Calculated properties

- bare C54-TiSi2(001), Cl atom (bonded to Ti of the surface; one of 2 alike) of reacted MoOCl4 (split into Cl2Mo (on Si and Ti), O (on Si and Ti) and 2 × Cl (on Ti)), coverage 0.64 per nm²: RPBE ΔSCF on r2SCAN+rVV10 geometries (remark: its lab check passed, but had no case like this; the thin slab distorts; the surface is metastable, as it has a lower form; other products may be lower) Cl 2p3/2 core-level binding energy relative to EF (calibrated against one experimental peak) 197.95 eV
- one Pd atom on a free-standing 1H-MoSe2 monolayer with an Se tetravacancy, two adjacent sites vacant in both the top and bottom faces: RPBE on r2SCAN+rVV10 geometries (remark: not checked against measurements; leaving the opening costs more) penetration barrier through the sheet from the most stable site 0.69 eV